Simulation summary

Within PBEsol, the (100) surface of PdNiGe2 (Pmn21) (7.0 Å film) is found to have a D(E) averaged from about 0.2 eV below to about 0.2 eV above E<sub>F</sub> of 0.462 states/eV per atom.
CsCl-type RuAl was studied in PBEsol, where its D(E) averaged from about 0.2 eV below to about 0.2 eV above E<sub>F</sub> equals 0.807 states/eV per atom and its mean carrier speed at the Fermi energy equals 5.490 10⁵ m/s.
The (11-20) surface plane of ordered Ta<sub>0.25</sub>Nb<sub>0.75</sub>N (P-6m2) (slab thickness = 4.4 Å) was studied in PBE, where its D(E) averaged from about 0.2 eV below to about 0.2 eV above E<sub>F</sub> equals 0.723 states/eV per atom.
The (010) surface of Ta3Nb (Cmmm) (9.4 Å film) was studied in PBEsol, where its D(E) averaged from about 0.2 eV below to about 0.2 eV above E<sub>F</sub> equals 1.375 states/eV per atom.
Within PBEsol, the (100) surface plane of W<sub>3</sub>GeSi<sub>5</sub> (Fmm2) (slab thickness = 6.8 Å) is found to have a D(E) averaged from about 0.2 eV below to about 0.2 eV above E<sub>F</sub> of 0.710 states/eV per atom.
The (110) surface plane of Ni<sub>5</sub>Li<sub>4</sub>Ga (P4/m) (slab thickness = 8.8 Å) was studied in PBE (remark: doubtful), where its D(E) averaged from about 0.2 eV below to about 0.2 eV above E<sub>F</sub> equals 0.758 states/eV per atom.
Within PW91, the (101) surface plane of CoNiSi<sub>4</sub> (P4/mmm) (slab thickness = 9.3 Å) is found to have a D(E) averaged from about 0.2 eV below to about 0.2 eV above E<sub>F</sub> of 0.232 states/eV per atom.
Within LDA, the (010) surface plane of Ti<sub>3</sub>Cr<sub>3</sub>S (Cm) (slab thickness = 7.6 Å) (remark: doubtful) is found to have a D(E) averaged from about 0.2 eV below to about 0.2 eV above E<sub>F</sub> of 1.197 states/eV per atom.
The (101) surface plane of θ-Al<sub>2</sub>Cu (I4/mcm) (slab thickness = 7.5 Å) was studied in PBEsol, where its D(E) averaged from about 0.2 eV below to about 0.2 eV above E<sub>F</sub> equals 0.366 states/eV per atom.
Within LDA, the (100) surface of TiGeSi (Fdd2) (3.7 Å film) is found to have a D(E) averaged from about 0.2 eV below to about 0.2 eV above E<sub>F</sub> of 0.627 states/eV per atom.
A (101)-oriented slab of Th<sub>2</sub>Cu (thickness: approx. 9 Å) was studied in r²SCAN, where its D(E) averaged from about 0.2 eV below to about 0.2 eV above E<sub>F</sub> equals 1.240 states/eV per atom.
The (11-20) surface plane of CoPt (R-3m) (slab thickness = 8.0 Å) was studied in PBEsol, where its D(E) averaged from about 0.2 eV below to about 0.2 eV above E<sub>F</sub> equals 1.236 states/eV per atom, its spin polarization around the Fermi energy equals -67.44 % and its largest local spin magnetic moment μ<sub>spin</sub> equals 2.047 μ_B.
A (0001)-oriented slab of Al (≈12 Å thick, Al → In substitution at the outermost Al sites) was studied in LDA, where its D(E) averaged from about 0.2 eV below to about 0.2 eV above E<sub>F</sub> equals 0.449 states/eV per atom.
The (0001) surface plane of 4H-Ag (P6<sub>3</sub>/mmc) (slab thickness = 4.7 Å) was studied in PBE+SOC (remark: doubtful), where its D(E) averaged from about 0.2 eV below to about 0.2 eV above E<sub>F</sub> equals 0.299 states/eV per atom.
Within PBE+D3(BJ), a 2D form of 2H-NbS<sub>2</sub> (5 monolayers) is found to have a D(E) averaged from about 0.2 eV below to about 0.2 eV above E<sub>F</sub> of 0.859 states/eV per atom.
Within PBEsol, CrSi (P213) is found to have a D(E) averaged from about 0.2 eV below to about 0.2 eV above E<sub>F</sub> of 1.048 states/eV per atom.
LiC<sub>6</sub> (P6/mmm) was studied in PBEsol, where its D(E) averaged from about 0.2 eV below to about 0.2 eV above E<sub>F</sub> equals 0.158 states/eV per atom.
The (111) surface plane of fluorite-type PtSn<sub>2</sub> (slab thickness = 11.2 Å) was studied in AM05, where its D(E) averaged from about 0.2 eV below to about 0.2 eV above E<sub>F</sub> equals 0.413 states/eV per atom.
ZrTiGe2 (R-3m) was studied in LDA, where its D(E) averaged from about 0.2 eV below to about 0.2 eV above E<sub>F</sub> equals 0.283 states/eV per atom and its mean carrier speed at the Fermi energy equals 3.649 10⁵ m/s.
V<sub>2</sub>PAsS<sub>6</sub> (Cm) was studied in LDA, where its D(E) averaged from about 0.2 eV below to about 0.2 eV above E<sub>F</sub> equals 0.537 states/eV per atom, its spin polarization around the Fermi energy equals 98.65 % and its largest local spin magnetic moment μ<sub>spin</sub> equals 2.114 μ_B.
Ge (P63/mmc) was studied in LDA (VWN), where its D(E) averaged from about 0.2 eV below to about 0.2 eV above E<sub>F</sub> equals 0.444 states/eV per atom and its mean carrier speed at the Fermi energy equals 12.35 10⁵ m/s.
Nb2WCN2(010) (Amm2) (7.3 Å thin film) was studied in PBE, where its D(E) averaged from about 0.2 eV below to about 0.2 eV above E<sub>F</sub> equals 0.478 states/eV per atom.
The (0001) surface plane of hcp Cu (slab thickness = 8.3 Å) was studied in PBE+D3, where its D(E) averaged from about 0.2 eV below to about 0.2 eV above E<sub>F</sub> equals 0.306 states/eV per atom.
A 2D form of ZrSe<sub>3</sub> (P2<sub>1</sub>/m) (2 monolayers) was studied in rev-vdW-DF2 (remark: doubtful), where its D(E) averaged from about 0.2 eV below to about 0.2 eV above E<sub>F</sub> equals 0.103 states/eV per atom.
Within PBEsol, the (101) surface of HfTaO4 (P4/mmm) (11.5 Å film) is found to have a D(E) averaged from about 0.2 eV below to about 0.2 eV above E<sub>F</sub> of 0.551 states/eV per atom.
Within PBEsol, MnP-type CrP is found to have a D(E) averaged from about 0.2 eV below to about 0.2 eV above E<sub>F</sub> of 0.822 states/eV per atom.
The (11-20) surface plane of NiCu<sub>2</sub>Al (R-3m) (slab thickness = 5.2 Å) was studied in PBEsol, where its D(E) averaged from about 0.2 eV below to about 0.2 eV above E<sub>F</sub> equals 0.753 states/eV per atom.
The (110) surface of PdAu (Pm-3m) (11.4 Å film) was studied in PBE (remark: doubtful), where its D(E) averaged from about 0.2 eV below to about 0.2 eV above E<sub>F</sub> equals 0.747 states/eV per atom.
A 2D form of WTeSe (Pm) (3 monolayers) was studied in r²SCAN+rVV10 (remark: doubtful), where its D(E) averaged from about 0.2 eV below to about 0.2 eV above E<sub>F</sub> equals 0.131 states/eV per atom.
Within PBEsol, the (101) surface plane of Ta<sub>2</sub>Si (I4/mcm) (slab thickness = 7.9 Å) is found to have a D(E) averaged from about 0.2 eV below to about 0.2 eV above E<sub>F</sub> of 0.804 states/eV per atom.
MgAg<sub>2</sub>La (Fm-3m) was studied in r²SCAN+D4, where its D(E) averaged from about 0.2 eV below to about 0.2 eV above E<sub>F</sub> equals 0.870 states/eV per atom and its mean carrier speed at the Fermi energy equals 4.279 10⁵ m/s.
Within PBE, the (10-10) surface of 1T-NiTe2 (P-3m1) (6.7 Å film) (remark: doubtful) is found to have a D(E) averaged from about 0.2 eV below to about 0.2 eV above E<sub>F</sub> of 0.519 states/eV per atom.